DFT results

Na4Mg2SeS3 (Fmm2), +4.5% uniaxial strain along [010], other dimensions held by DFT (PBEsol) → energy relative to the unstrained structure 7.000 meV atom⁻¹, longitudinal stress in uniaxial tension (+) or compression (−) 2.162 GPa
hexagonal barium silicide (BaSi2) (P6/mmm), under uniaxial strain of -1% in the [1-100] direction by MACE-MPA-0 (machine-learned potential) → energy relative to the unstrained structure 0.299 meV atom⁻¹, longitudinal stress in uniaxial tension (+) or compression (−) -0.368 GPa